Simulation summary

We ran r²SCAN on an O atom (bonded to 3 Ga; 1.71 Å from the defect) at interstitial H (charge +1; as a hydroxyl; nearest metals Ga at 2.3 Å, Ga at 2.6 Å, In at 2.7 Å, Ga at 2.9 Å and Ga at 3.1 Å) in low-density a-InGaZnO4 (ρ = 4.75 g/cm³) (remark: not checked against measurements; a learned potential made the glass; includes a lasting rearrangement of the glass; without the cell's charged background, about 0.2 eV higher per unit of positive charge; with the core hole its sign may differ) and found that its ΔE_B(O 1s, initial state) with respect to the pristine-film O average is 0.37 eV and its change in the atom's initial-state O 1s binding energy on introducing the defect is 0.94 eV.